Computed values

Formula  Case  Theory  Remark  Reactive adsorption energy from the gas (negative if exothermic) [eV]
HBr adsorbed on bare GaAs(110)  coverage 0.74 per nm², reacted: split into Br (on Ga) and H (on As), 1 Br-H bond opened  rev-vdW-DF2//r2SCAN+rVV10  the same calculation in r2SCAN+rVV10 missed its lab check; other products may be lower  -1.08
Sn(NMe2)4 adsorbed on bare Ge(100), with buckled dimers (p(2×2))  coverage 0.78 per nm², reacted: split into SnC6H18N3 (on Ge) and C2H6N (on Ge), 1 Sn-N bond opened  r2SCAN+rVV10  this method missed its lab check; other products may be lower  -4.34
CoCp(CO)2 adsorbed on dried amorphous SiO2, with strained, exposed Si and 1.4 free OH per nm²  coverage 0.69 per nm², reacted: its Co on 1 Si, 1 of its C on 1 O, inserted into a surface bond, and in the surface 1 Si-O bond opened  HSE06-D3//r2SCAN+rVV10  the same calculation in r2SCAN+rVV10 missed its lab check; one small patch, and a learned potential made the glass; the surface is metastable, as it has a lower form; other products may be lower  -1.30
SiH4 adsorbed on bare Pd(111)  coverage 0.95 per nm², reacted: split into SiH (on Pd) and 3 × H (on Pd), 3 Si-H bonds opened  rev-vdW-DF2  the same calculation in r2SCAN+rVV10 missed its lab check  -3.24
SiMe3(NMe2) adsorbed on bare TiN(111), ending in Ti  coverage 1.08 per nm², reacted: split into SiC4H10N (on Ti), 2 × H (on Ti) and CH3 (on Ti), 1 Si-C and 2 C-H bonds opened  r2SCAN+rVV10  this method missed its lab check; the slab's magnetism is unchecked; the slab's magnetism is probably much exaggerated; other products may be lower  -4.98
SbH₃ on an otherwise clean Cu(111) surface  coverage 1.14 per nm², reacted: split into SbH2 (on Cu) and H (on Cu), 1 Sb-H bond opened  r2SCAN+rVV10  this method missed its lab check; other products may be lower  -2.09
SiCl4 adsorbed on InP(100)-(2×2), ending in P dimers with one H each  coverage 0.72 per nm², reacted: split into SiCl3 (on P) and Cl (on In), 1 Si-Cl bond opened  HSE06-D3//r2SCAN+rVV10  not checked against measurements; other products may be lower  -0.99
CO₂ on hydroxylated monoclinic HfO₂(1̄11) with 2.3 terminal and 2.3 bridging OH per nm²  coverage 0.76 per nm², reacted: CHO3 (with OH from the surface, on Hf)  HSE06-D3//r2SCAN+rVV10  not checked against measurements; other products may be lower  -1.24
O₃ on a-Si₃N₄ with 4.3 NH₂ and 4.3 NH per nm²  coverage 0.86 per nm², reacted: split into O2 (unbound) and O (on Si), 1 O-O bond opened  HSE06-D3//r2SCAN+rVV10  not checked against measurements; one small patch, and a learned potential made the glass; the surface is metastable, as it has a lower form; other products may be lower  -1.44
H₂S on an initially clean (101̄0) surface of AlN  coverage 1.08 per nm², reacted: split into SH (on Al) and H (on N), 1 S-H bond opened  r2SCAN+rVV10  not checked against measurements  -2.91
Cl₂ adsorption on NH₂- and H-covered Si(100)-2×1, one NH₂ and one H per dimer, all NH₂ on the same side of the row  coverage 0.85 per nm², reacted: split into Cl (on Si) and Cl (unbound), 1 Cl-Cl bond opened  HSE06-D3//r2SCAN+rVV10  not checked against measurements; other products may be lower  -3.85
AlMe2Cl adsorbed on bare GaN(10-10)  coverage 1.01 per nm², reacted: split into AlCH3Cl (on Ga and N) and CH3 (on Ga), 1 Al-C bond opened  ωB97M-V//r2SCAN+rVV10  not checked against measurements; counts from the monomer, though the vapour can be largely dimers; other products may be lower  -3.70